Calculated properties

Formula & Space group & Case & Functional & Remark & Result \\
\hline
Mn5Si3-type Zr$_5$Si$_3$ & - & As dopant on a Si site, 1-in-12 replacement & HISS & - & density of states within about 0.4 eV of the Fermi energy 0.370 states/eV per atom \\
C15 Co$_2$Nb & #227 & La dopant on a Nb site, 1-in-8 replacement & HSE12s & - & density of states within about 0.4 eV of the Fermi energy 0.720 states/eV per atom \\
SnGeIn4Se8 & R3m & - & HISS & - & density of states within about 0.4 eV of the Fermi energy 0.155 states/eV per atom \\
ZnPt$_3$Ca$_2$Si$_4$ & #21 & - & MS0 & - & density of states within about 0.4 eV of the Fermi energy 0.379 states/eV per atom \\
WPt6Zn & P4/mmm & neutral W vacancy, 32-atom cell & HSE & - & density of states within about 0.4 eV of the Fermi energy 0.454 states/eV per atom \\
AuPd$_9$Mg$_2$ & #123 & Ni dopant on an Au site, 1-in-4 replacement & r²SCAN & - & density of states within about 0.4 eV of the Fermi energy 0.827 states/eV per atom; spin polarization near the Fermi level -8.28 %; largest local spin magnetic moment μ$_{spin}$ 1.161 μB \\
L12 FeNi$_3$ & #221 & In dopant on a Ni site, 16.7% In doping & GGA-PBEsol & - & density of states within about 0.4 eV of the Fermi energy 1.084 states/eV per atom; spin polarization near the Fermi level -66.21 %; net spin magnetisation per cell 8.371 μB; largest local spin magnetic moment μ$_{spin}$ 2.794 μB \\
V3S4 & P63/m & Mn substituting for V, 1 in 12 & r²SCAN & doubtful: the cells may be in different spin or electronic states, so their differences needn't come from the stated change & density of states within about 0.4 eV of the Fermi energy 0.570 states/eV per atom \\
Ru$_3$Ta & #194 & neutral vacancy on the Ru sublattice, 24-atom simulation cell & GGA-PBEsol & - & density of states within about 0.4 eV of the Fermi energy 1.113 states/eV per atom \\
CuIrSc$_2$ & #123 & neutral vacancy on the Cu sublattice, 32-atom simulation cell & r²SCAN & - & density of states within about 0.4 eV of the Fermi energy 0.567 states/eV per atom \\
SnTi$_2$ & #194 & Pd dopant on a Sn site, 16.7% Pd doping & mBEEF & - & density of states within about 0.4 eV of the Fermi energy 1.003 states/eV per atom \\
Ti$_{2}$WMoTe$_{8}$ (titanium tungsten molybdenum telluride) & P$\bar{6}$m2 & - & r²SCAN+SOC & - & density of states within about 0.4 eV of the Fermi energy 0.329 states/eV per atom \\